DFT results

LiCaAs [P4/nmm, tetragonal], (001) surface plane, 13.7 Å thick; DFT (LDA); theoretical minimum direct energy gap 0.876 eV
In₂Ga₄As₃Sb₃ [P31m, trigonal], (101̄0) surface plane, 6.4 Å thick; HISS+SOC; theoretical minimum direct energy gap 1.631 eV